We ran r2SCAN meta-GGA on CaCu3Ga2Ru2O12 [C2/m] and found that its net magnetic moment μ is 0.1 Bohr magnetons per atom.